Within hybrid DFT (HSE06), orthorhombic Ag3Pd5 (Imm2, #44) (remark: doubtful: it includes the strain energy of another functional's geometry) is found to have a formation energy from the elements of -0.08 eV per atom.
Within rMS-RPBEl, YFeNi4 (F-43m) is found to have a formation energy from the elements of -0.17 eV per atom.
monoclinic SrTe6Zn5 (C2/m, #12) was studied in DFT (PBEsol), where its formation energy from the elements equals -0.36 eV per atom.
rhombohedral CI2Sc2 (R-3m, #166) (starting from the R-3m structure) was studied in rev-vdW-DF2, where its formation energy from the elements equals -1.19 eV per atom.
orthorhombic SbSn (Pmna, #53) was studied in r2SCAN+SOC (remark: doubtful: it includes the strain energy of another functional's geometry), where its formation energy from the elements equals 0.15 eV per atom.
Within DFT (r2SCAN), orthorhombic PdTaTiV5 (Immm, #71) is found to have a formation energy from the elements of 0.00 eV per atom.
RhPt5 (P4/mmm) was studied in AM05 (remark: doubtful: it includes the strain energy of another functional's geometry), where its formation energy from the elements equals 0.01 eV per atom.
MgZrNi2 (P42/mmc) was studied in hybrid DFT (HSE06) (remark: doubtful: it includes the strain energy of another functional's geometry), where its formation energy from the elements equals -0.27 eV per atom.
Within DFT (r2SCAN), rhombohedral Ni3O7Zn (R-3, #148) is found to have a formation energy from the elements of -1.04 eV per atom.
cubic Ag2CuSn (Fm-3m, #225) was studied in DFT (r2SCAN), where its formation energy from the elements equals 0.16 eV per atom.
Within vdW-DF3-opt1, orthorhombic AgSbTe2 (Cmmm, #65) is found to have a formation energy from the elements of 0.01 eV per atom. Experimentally, AgSbTe2 (Fm-3m) has a formation enthalpy of -44.5 kJ/mol, or -0.115 eV/atom (298 K, EMF).
Within rev-vdW-DF2, monoclinic PtSSe (P2/m, #10) (ordering with P2/m symmetry, 67% of pairs unlike) is found to have a formation energy from the elements of -0.41 eV per atom.
Within DFT (PBEsol), tetragonal PdPtSi (P4/nmm, #129) is found to have a formation energy from the elements of -0.68 eV per atom.
Within DFT (r2SCAN), tetragonal B2CdO4 (I4/m, #87) is found to have a formation energy from the elements of -2.13 eV per atom.
Within OFR2, monoclinic Al2As2Ga2InSb3 (Cm, #8) (remark: doubtful: it includes the strain energy of another functional's geometry) is found to have a formation energy from the elements of -0.26 eV per atom.
Within DFT (r2SCAN), Pb3CdSeTe3 (Cm) is found to have a formation energy from the elements of -0.52 eV per atom.
rhombohedral N2SiZn (R3m, #160) was studied in PBEsol+D3(BJ), where its formation energy from the elements equals -0.64 eV per atom.
Within DFT (PBEsol), tetragonal Ag2SiTe4Zn (I-4, #82) is found to have a formation energy from the elements of -0.13 eV per atom.
tetragonal Co2Ni3 (I4/mmm, #139) was studied in DFT (PBEsol), where its formation energy from the elements equals -0.01 eV per atom.
Within r2SCAN+D3(BJ), orthorhombic CN2Si (Pmn21, #31) (remark: doubtful) is found to have a formation energy from the elements of -0.15 eV per atom.
Within SevenNet-l3i5 (machine-learned potential), La4Rh4InGa (C2/m) is found to have a formation energy from the elements of -0.80 eV per atom.
Within MACE-MPA-0 (machine-learned potential), tetragonal Ag2LuO4 (I41/a, #88) is found to have a formation energy from the elements of -1.50 eV per atom.
trigonal AgCu2InNi2 (P3m1, #156) was studied in RPA@r2SCAN (remark: doubtful: it includes the strain energy of another functional's geometry), where its formation energy from the elements equals 0.04 eV per atom.
Within PET-OMat-S (machine-learned potential), monoclinic Fe3S4 (C2/m, #12) is found to have a formation energy from the elements of -0.41 eV per atom.